Simulation summary

## polar Pca2₁ HfO2 with cation-site V and anion-site N fractions of 6.25% and 3.12% respectively, σ = 0, single SQS configuration, Hf30V2O62N2
r2SCAN+rVV10 results
remark: not checked against measurements
cell parameter a: 5.242 angstrom
unit-cell edge b: 4.999 angstrom
lattice constant c: 5.035 angstrom

## wurtzite GaN doped with 16.7% Lu on the cation sites, (0001) film, +2% biaxial strain, Ga40Lu8N48 SQS cell, homogeneous polarization switching via the h-BN-like structure
GGA-PBEsol results
remark: not checked against measurements
ferroelectric switching energy barrier: 338.2 meV per formula unit
ΔE between final and initial polarization states, E_final − E_initial, with dopants kept on their original sites: 0.5 meV per formula unit
½ΔP on switching, c-axis component: 114.3 μC/cm2